Calculated properties

Q: What does a learned potential give for SiO₂–MgO glass (79 mol% SiO₂, 21 mol% MgO)?
A: The density is 2.325 g/cm³, the number density is 69.843 atoms/nm³ and the mean coordination of the cations is 4.115.

Task: estimate the r²SCAN+rVV10 result for P₁₂Te₈₈ glass (at.%) (remark: a learned potential made the glass).
Answer: density 5.507 g/cm³, Young's modulus 20.605 GPa, mean coordination 2.297, mean bond length 2.745 Å and formation energy 0.140 eV/atom

Q: What does r²SCAN+rVV10 give for GeO₂–TiO₂–SiO₂ glass (37 mol% GeO₂, 36 mol% TiO₂, 27 mol% SiO₂) (remark: a learned potential made the glass)?
A: The density is 3.383 g/cm³, the Young's modulus is 66.325 GPa, the mean coordination of the cations is 4.345, the mean bond length is 1.760 Å and the formation energy is -2.590 eV/atom.

Task: estimate the r²SCAN+rVV10 result for amorphous B51Ca49 oxide (remark: a learned potential made the glass).
Answer: density 2.770 g/cm³, Young's modulus 62.972 GPa, mean coordination of the cations 4.846, mean bond length 2.067 Å and formation energy -3.010 eV/atom